Within r2SCAN, the Cu-Cl pair (Cu on Mo's site and Cl on Mo's site) in Mo (Im-3m) (108-site supercell, 4.12 Å apart, on lattice sites 4.46 Å apart, sharing 3 host neighbours) (remark: this method missed its lab check on indium's pairs in Cu and Ag) is found to have an E_bind (> 0 attractive, < 0 repulsive) of 0.056 eV.
Within r2SCAN+rVV10, an O atom (in C6H19N3OTa; bonded to H and Ta, and to 2 La of the surface; donating an H bond to O) of the adsorbed product of the step O-Ta(NMe2)4* + H2O → O-Ta(NMe2)3(OH)* + HNMe2 (earlier: Ta(NMe2)5 binds at O-H and loses NMe2 as HNMe2) on hydroxylated hexagonal La2O3(0001), with 10.0 OH per nm² (coverage 0.83 per nm²) (remark: one of several forms of this termination; the surface is metastable, as it has a lower form; the product may have lower forms) is found to have a bond length d(O-H) of 0.97 angstrom, a bond length d(O-Ta) of 2.09 angstrom, a distance from O to the nearest surface La atom of 2.68 angstrom, a longest O–La(surf) bond length of 2.71 angstrom, a H···O distance of the donated hydrogen bond of 1.99 angstrom and a height above the topmost non-hydrogen atom of the adsorbate-free surface of 0.3 angstrom.
the reaction cyclo[CH(SiCl)CHCHCHCH]* → (Cp)* + SiCl* on Si-terminated Mo5Si3(110) was studied in r2SCAN+rVV10//rev-vdW-DF2 (remark: not checked against measurements), where its energy of reaction with all species adsorbed separately equals 0.41 eV.
Within r2SCAN+rVV10, the band of the N-H stretch of weakly hydrogen-bonded NH2 bonded to Hf and Si (the higher in wavenumber of 2 such; one mode per cell) at the reacting site after the step N-H* + Hf(NEtMe)4 → N-Hf(NEtMe)3* + HNEtMe on low-cristobalite SiO₂(101) (NH₂ coverage: 4.9 nm⁻²) (cell covering 1.6 square nanometres) (remark: such values missed their lab check in r2SCAN+rVV10; one of several forms of this termination; the product may have lower forms) is found to have an ω_harm of 3447 cm-1 and a harmonic wavenumber with deuterium substituted for hydrogen of 2527 cm-1.
One impact of a neutral 25 eV H atom on bare Si(100), with buckled dimers (p(2×2)) (incident along the normal, on a line that passes 1.79 Å from Si at the top and 0.84 Å from Si 1.4 Å below the top, slab at 0 K) was studied in r2SCAN molecular dynamics (remark: not checked against measurements; the pseudopotentials make the closest collision's repulsion too low; a longer run might end differently; one trajectory, not a mean), where its count of broken slab bonds among the remaining atoms after relaxation equals 0.00.
Within r2SCAN ΔSCF, Ta_Hf-Al_Hf in ordered Hf₀.₅Zr₀.₅O₂ (Pc) (polar orthorhombic phase, Hf and Zr in alternate (001) planes, charge 0, atom: O with 1 Al at 2.04 Å, 2 Zr at 2.16 to 2.40 Å and 1 Ta at 2.23 Å, 2.0 Å from the defect) (remark: such values missed their lab check) is found to have an O 1s core-level shift relative to the same site in the perfect crystal of -0.23 eV, an O 1s BE shift referenced to the mean over O sites in the pristine host of -0.01 eV, an initial-state component of the oxygen 1s XPS chemical shift, referenced to the same crystallographic site in the defect-free host of -0.10 eV and a final-state term of the O 1s CLS (referenced to the equivalent site in the defect-free bulk) of -0.13 eV.
Within LAK on r2SCAN geometries, a Ga atom (bonded to 4 O; 3.48 Å from the defect) (the higher in coupling of 2 such) at an O vacancy (charge +2; the missing O was bonded to 3 Ga; nearest metals Ga at 2.4 Å, Ga at 2.7 Å, Ga at 2.9 Å, Ga at 3.3 Å and Ga at 3.5 Å) in a-In–Ga–Zn–O with cation ratio In:Ga:Zn = 1:4:1 (remark: such values missed their lab check; a learned potential made the glass) is found to have a ⁷¹Ga QCC (C_Q) of 22.2 MHz.
Within rev-vdW-DF2, an ordered monolayer of the thiol C6H5F9S (R-SH → RS* + H*, R = 1H,1H,2H,2H-perfluorohexyl, H* on a surface anion) on bare rutile TiO2(110) (2.61 molecules per nm², 1 per cell) (remark: this kind of calculation missed its lab check; sensitive to the slab's thickness) is found to have a coating thickness t (highest atom of the surface before coating to highest atom of the monolayer, H ignored) of 7.0 angstrom.
Within rev-vdW-DF2, SiH₃N(CH₃)₂* → SiH₂N(CH₃)₂* + H* on Si-terminated Mo₃Si(110) with 8.9 Si/nm² preadsorbed (1.35 nm² of surface per periodic cell) (remark: this method missed its lab check on clean surfaces' barriers; it binds differently on the clean surface) is found to have a change in transition-state energy from the clean surface, with both energies relative to the gas of 1.68 eV.
Within HSE06 on r2SCAN geometries, an O atom (bonded to 2 In, 1 Ga and 1 Zn at 1.91 to 2.26 Å) in a-In–Ga–Zn–O with cation ratio In:Ga:Zn = 2:3:1 (melt-quench model no. 5, without defects) (remark: such values missed their lab check; a learned potential made the glass) is found to have an oxygen-17 quadrupolar coupling C_Q of -2.77 MHz.
the reaction Ir(EtCp)(cod)* + O* → Ir(cyclo[CH2CH2CHCHCH2CHCHCH])(EtCp)* + OH* on Ir(100) (cod: 1,5-cyclooctadiene) was studied in RPBE//rev-vdW-DF2, where its ΔE‡ from the separately adsorbed reactants equals 1.32 eV.
an O vacancy with added H near the interface of monoclinic HfO₂(001) on amorphous SiO₂ (0.2 Å inside the m-HfO₂ layer, measured from interface 1) was studied in HSE06 (remark: one site in one model; not checked against measurements), where its E_bind of H (isolated-atom reference, positive = stable against loss of the atom), same charge -1 with and without the atom equals 3.32 eV and its binding energy (positive if bound) relative to a free H atom (Fermi level at the CBM of monoclinic HfO2) equals 3.21 eV.
An O atom (bonded to 2 In and 2 Zn; 3.86 Å from the defect) at interstitial H (charge -1; as a hydroxyl; nearest metals In at 2.5 Å, Zn at 2.5 Å, In at 2.6 Å, In at 2.7 Å and In at 3.0 Å) in amorphous In-Zn oxide (In:Zn = 2:1) was studied in r2SCAN (remark: such values missed their lab check; a learned potential made the glass; it may ionize in a larger cell; metals trap two of the electrons, and in HSE06 such forms are almost never as stable as charge +1), where its oxygen-17 quadrupolar coupling C_Q equals -3.01 MHz and its quadrupole asymmetry parameter η equals 0.07.
Within HISS, a Ge vacancy near the interface of SiO2 on Si0.5Ge0.5(001) strained to Si (2.0 Å into the Si0.5Ge0.5 from interface 2, at a site bonded to 1 Ge + 3 Si) (remark: one site in one model; one charge is only metastable; the defect moves or rebonds away from this site; a nearby site is lower; a lower state of another sort isn't counted; includes a wider rearrangement of the stack; its rebonding leaves an atom further out short of a bond; not converged with the cell's size; the same calculation in HSE06 missed its lab check) is found to have an Et − Ev (-2/-3), Si₀.₅Ge₀.₅ of 1.12 eV.
A Ge atom (bonded to 2 Si at 2.41 to 2.57 Å and 2 Ge at 2.44 Å; 4.2 Å from the defect's centre; 0.6 Å into the Ge from the interface) at interstitial H (charge -1; 1.9 Å into the Si from the interface) in a stack of pseudomorphic Ge on Si(001) was studied in r2SCAN ΔSCF on HSE06 geometries (remark: atoms' shifts narrowly missed their lab check; one small model of the interface), where its defect-induced shift in the Ge 2p binding energy of the same atom equals -0.64 eV.
The point defect Fe_Mg in B1 magnesium oxide (net spin moment: 4 μB for charge 0, 3 μB for charge -1) was studied in HISS (remark: such values missed their lab check), where its Franck-Condon photoionization energy for electron release from charge -1 equals 2.44 eV and its classical (Franck-Condon) emission energy for radiative hole capture at charge -1 equals 5.37 eV.